{"compound": "PdTiF₈", "space_group": "C2, monoclinic", "method": "HSE06", "calculated direct gap E_g^dir [eV]": 3.67}